Computed values

According to r2SCAN, a (111) slab of Co2VGa intermetallic [Fm-3m] (outermost layer half a plane of Co, subsurface V and, on the other side, outermost layer half a plane of Co, subsurface Ga) has an average surface formation energy of 2.81 J m-2 and an average tensile surface stress (τ_11 + τ_22)/2 of 2.1 N/m. According to r2SCAN with HSE06 band edges, W on Sb's site in BaSb2O6 [P-31m] has a FWHM at 300 K of the luminescence from hole capture by a centre of charge 0 of 0.62 eV. According to r2SCAN+rVV10, a self-trapped electron in InAsSe3 [Cmc21] (remark: no self-trapped carrier was found) has a self-trapping energy E_ST of 0.00 eV. According to r2SCAN+U, a configurationally random alloy of Ni0.625Cr0.375O [Fm-3m] (remark: The cell didn't keep the structure that is given, since it was strained by 10%, so its values are those of a distorted form) has an average length of the nickel–oxygen bonds in this structure of 2.14 Å and an average length of the chromium–oxygen bonds in this structure of 2.22 Å. According to r2SCAN, a (001) slab of titanium monoboride [Pnma] (outermost layer Ti, subsurface B) has a surface energy per unit area of 3.26 J m-2. According to r2SCAN+U, a (0001) slab of ilmenite CoMnO3 (outermost layer Co, subsurface 3 O) has a surface energy per unit area of 0.92 J m-2. According to r2SCAN with HSE06 band edges, a phosphorus-site vacancy in molybdenum iron phosphide MoFe2P12 [Pbcn] (Wyckoff 8d, x = 0.17, y = 0.02, z = 0.8, optimal growth conditions for forming this defect) (remark: further charges may be stable) has an energy of defect formation with the Fermi level at the gap centre of 2.78 eV. At the r2SCAN level, a (001) slab of lithium hexahydroxostannate [P21/c] (outermost layer H, subsurface O) shows a tensile surface stress τ averaged over in-plane directions of 0.2 N/m. At the r2SCAN level, the (101) surface of Ag2CdGeS4 [I-42m] (ending in half a plane of Cd over S, from the bulk band edges) shows an EA of 4.72 eV. According to r2SCAN with HSE06 band edges, an oxygen interstitial in strontium titanate [Imma] (remark: further charges may be stable; By its imaginary polar vibration the perfect crystal would distort at 0 K, and these numbers are for the undistorted form) has a ZPL position for hole capture by a center of charge -2 of 1.81 eV, a reorganisation energy λ for hole capture by a centre of charge -2 of 1.15 eV, a mean phonon energy of the q → q + 1 hole-capture transition with q = -2 of 44 meV, a Huang–Rhys factor (lower bound) for hole capture in the -2 charge state of 25.8, a classical barrier ΔE_b for non-radiative hole capture in the -2 charge state of 0.10 eV and a peak emission energy E_em for hole capture at charge -2 (if radiative) of 0.66 eV. According to r2SCAN, a (110) slab of AgGaSeS [Cc] (outermost layer Ag, subsurface Se, from the bulk band edges) has an EA of 4.47 eV. At the r2SCAN level, a neutral lanthanum-site vacancy in lanthanum oxyorthosilicate [C2/c] (Wyckoff position 8f (0.15, 0.12, 0.83), in the La-rich limit) shows a ΔE_f of 12.66 eV. According to r2SCAN with HSE06 band edges, titanium at an interstitial site in Si2(CN2)N2 [Aea2] has a charge-state transition level (−/0) referenced to the VBM of 3.74 eV, a charge-state transition level (−/0) under the CBM of 2.03 eV, a charge-state transition level (2−/−) referenced to the VBM of 4.27 eV and a charge-state transition level (2−/−) under the CBM of 1.50 eV. At the HSE06 level, the (10-11) surface of Sr6Rh5O15 [R32] (ending in half a plane of O over Sr, from the bulk band edges) shows an EA of 3.13 eV. At the r2SCAN level, the (001) surface of LaAu3In4 [P4/mmm] (ending in Au over 2 In) shows a work function Φ of 4.56 eV. According to HSE06, a substitutional boron dopant paired with copper at an interstitial site in diamond cubic silicon (remark: shallow levels aren't counted) has a charge state stable across the entire band gap of 0 e. At the r2SCAN+U level, a configurationally random alloy of Ta2V0.25Mg0.75O6 [P42/mnm] shows a site-averaged size of the atomic-sphere spin moment on vanadium of 2.12 Bohr magnetons. According to r2SCAN, a (110) slab of TmWO4Cl [P-1] (outermost layer O, subsurface Cl and W, from the bulk band edges) (remark: 4f levels left out) has an ionisation energy of 8.58 eV. According to r2SCAN, a random alloy of Zr2.875Rh0.125N4 [Pnma] has a formation enthalpy of -1.69 eV/atom. According to r2SCAN, a (101) slab of calcium cobalt phosphide Ca2Co6P5 [I4/mmm] (outermost layer Co, subsurface P, P, Co and Ca) has a surface energy per unit area of 1.69 J m-2. At the r2SCAN level, a (110) slab of double perovskite Ba2NiOsO6 (outermost layer 2 O, subsurface Ba2NiOsO2) shows a shift of the outer O atoms toward the vacuum, relative to the slab midplane of -0.13 Å. According to r2SCAN with HSE06 band edges, a nitrogen-site vacancy in ordered Sc0.5Al0.5N [Pmc21] (site at 0 0.18 0.56, multiplicity 2, Wyckoff letter a) has a charge-state transition level (2+/3+) referenced to the VBM of 0.71 eV, a charge-state transition level (2+/3+) under the CBM of 3.51 eV, a charge-state transition level (+/2+) referenced to the VBM of 1.33 eV, a charge-state transition level (+/2+) under the CBM of 2.89 eV, a charge-state transition level (0/+) referenced to the VBM of 2.80 eV and a charge-state transition level (0/+) under the CBM of 1.42 eV. At the r2SCAN level, a (010) slab of strontium phosphide SrP2 [P21/c] (outermost layer half a plane of Sr, subsurface P) shows a tensile surface stress τ averaged over in-plane directions of 0.8 N/m. According to r2SCAN+rVV10 with HSE06 band edges, strontium-site holmium in strontium magnesium antimonide Sr2MgSb2 [Cmc21] (4a site at x = 0, y = 0.03, z = 0, growth conditions giving the lowest defect formation energy) has an energy of defect formation with the Fermi level at the gap centre of 0.22 eV.